Computed values

formula	space group	functional	result
YFe3	P63/mmc	r2SCAN	ρλ product along the least favorable axis 28.6 ×10⁻¹⁶ Ω m²; spin polarization P of the electric current 69 %
SrMo2Si2C	P4/mmm	r2SCAN	ρλ product along the least favorable axis 45.1 ×10⁻¹⁶ Ω m²
TaCo2Ru	P4/mmm	r2SCAN	ρλ product along the least favorable axis 13.2 ×10⁻¹⁶ Ω m²
Zr5AuIn4	P4/mmm	r2SCAN	ρλ product along the least favorable axis 33.3 ×10⁻¹⁶ Ω m²
Ni5GeP	P4/mmm	r2SCAN	ρλ product along the least favorable axis 13.0 ×10⁻¹⁶ Ω m²
SrMg6Zn6	Immm	r2SCAN	ρλ product along the least favorable axis 17.0 ×10⁻¹⁶ Ω m²
MnIr2	Cm	r2SCAN	ρλ product along the least favorable axis 29.8 ×10⁻¹⁶ Ω m²
HfZrPt4Zn2	P4/mmm	r2SCAN	ρλ product along the least favorable axis 81.2 ×10⁻¹⁶ Ω m²
YCoGe3	Cmmm	r2SCAN	ρλ product along the least favorable axis 25.1 ×10⁻¹⁶ Ω m²
Ho4Ni13C4	Cmmm	r2SCAN	ρλ product along the least favorable axis 29.9 ×10⁻¹⁶ Ω m²
Ni5Ir	Cm	r2SCAN	ρλ product along the least favorable axis 11.8 ×10⁻¹⁶ Ω m²; spin polarization P of the electric current 31 %
ScPt6Cu	P4/mmm	r2SCAN	ρλ product along the least favorable axis 8.27 ×10⁻¹⁶ Ω m²
Hf2ZrBi	P4/mmm	r2SCAN	ρλ product along the least favorable axis 14.7 ×10⁻¹⁶ Ω m²
LaNi2	P6/mmm	r2SCAN	ρλ product along the least favorable axis 24.4 ×10⁻¹⁶ Ω m²
Mg2HfPd2	Cmmm	r2SCAN	ρλ product along the least favorable axis 12.7 ×10⁻¹⁶ Ω m²
YZnIn	Imm2	r2SCAN	ρλ product along the least favorable axis 36.9 ×10⁻¹⁶ Ω m²
Mg3Cu2	R-3	r2SCAN	ρλ product along the least favorable axis 14.1 ×10⁻¹⁶ Ω m²
Ti6CoPd5	C2/m	r2SCAN	ρλ product along the least favorable axis 35.2 ×10⁻¹⁶ Ω m²
MoSi2-type Ti2Pd	I4/mmm	r2SCAN	ρλ product along the least favorable axis 14.3 ×10⁻¹⁶ Ω m²
VRuRh6	P4/mmm	r2SCAN	ρλ product along the least favorable axis 7.69 ×10⁻¹⁶ Ω m²; spin polarization P of the electric current 16 %
YNiGe	Pnma	r2SCAN	ρλ product along the least favorable axis 22.8 ×10⁻¹⁶ Ω m²
Sc5MgRh4	P4/mmm	r2SCAN	ρλ product along the least favorable axis 22.7 ×10⁻¹⁶ Ω m²
La3AlGe	Fmmm	r2SCAN	ρλ product along the least favorable axis 61.1 ×10⁻¹⁶ Ω m²
Mg2Ag3Zn2	C2/m	r2SCAN	ρλ product along the least favorable axis 11.0 ×10⁻¹⁶ Ω m²
SrRh2Sn2	I4/mmm	r2SCAN	ρλ product along the least favorable axis 24.2 ×10⁻¹⁶ Ω m²
CrAu5	Cm	r2SCAN	ρλ product along the least favorable axis 15.7 ×10⁻¹⁶ Ω m²
La5Ni2Al3	Cmcm	r2SCAN	ρλ product along the least favorable axis 35.4 ×10⁻¹⁶ Ω m²
AgAu3Zn	P-1	r2SCAN	ρλ product along the least favorable axis 13.2 ×10⁻¹⁶ Ω m²
ZrNbNiSi2	C2/m	r2SCAN	ρλ product along the least favorable axis 20.3 ×10⁻¹⁶ Ω m²
Ti4FeCo	P4/mmm	r2SCAN	ρλ product along the least favorable axis 14.5 ×10⁻¹⁶ Ω m²; spin polarization P of the electric current 10 %
CaNi2Si	R-3m	r2SCAN	ρλ product along the least favorable axis 51.8 ×10⁻¹⁶ Ω m²
Ag2Co2US6	C2/m	r2SCAN	ρλ product along the least favorable axis 199 ×10⁻¹⁶ Ω m²; spin polarization P of the electric current 100 %